| Compound | Space group | Theory | Electron effective mass [m_e] |
|---|---|---|---|
| CeLiOTe | P4/nmm | r2SCAN | 6.20 |
| VMgCsCl6 | C2 | r2SCAN+U+rVV10 | 11.00 |
| PtSr2H6 | Cmce | r2SCAN | 0.31 |
| MgSn2O3 | Pnma | r2SCAN | 0.39 |